At the transition-state theory on optB88-vdW//r2SCAN+rVV10 level, pentakis(dimethylamido)tantalum adsorbed on a full inhibitor layer of (dimethylamino)trimethylsilane (bound by SiMe3(NMe2) + H* → SiC3H9* + C2H7N; 2.8 per nm²), less one molecule per cell, on amorphous SiO2 with 4.1 OH/nm² (1.45 nm² cell, gas at 10 Pa) (remark: not checked against measurements; one patch of a glass that a learned potential made; the slab has a lower form; with estimated vibrations) shows a base-10 logarithm of the equilibrium fractional coverage of the intact adsorbate at 250 °C, without reactions of -7.0. According to transition-state theory on optB88-vdW//r2SCAN+rVV10, tetrakis(tert-butoxo)hafnium adsorbed on a full inhibitor layer of butylphosphonic acid (bound by BuPO3H2 → PC4H10O3* + ½ H2; 5.7 per nm²) on bare ruthenium(0001) (1.57 nm² cell, gas at 10 Pa) (remark: not checked against measurements; the reference layer relaxed to a lower form; with estimated vibrations) has a base-10 logarithm of the equilibrium fractional coverage of the intact adsorbate at 250 °C, without reactions of -6.2. According to transition-state theory on HSE06-D3(BJ)//r2SCAN+rVV10, (cyclopentadienyl)trimethoxohafnium adsorbed on β-Si3N4(0001) with 6.0 OH/nm² and 6.0 NH/nm² (1.50 nm² cell, gas at 10 Pa) (remark: not checked against measurements; the slab has a lower form) has a base-10 logarithm of the equilibrium fractional coverage of the intact adsorbate at 250 °C, without reactions of -6.7. According to transition-state theory on optB88-vdW//r2SCAN+rVV10, H2O adsorbed on a full inhibitor layer of trimethoxy(propyl)silane (bound by Si(nPr)(OMe)3 → SiC5H13O2* + CH2O* + ½ H2; 2.0 per nm²) on bare W(110) (1.48 nm² cell, gas at 10 Pa) (remark: r2SCAN+rVV10 missed its lab check on layers' densities and losses; the reference surface relaxed to a lower form) has a base-10 logarithm of the equilibrium fractional coverage of the intact adsorbate at 250 °C, without reactions of -10.3.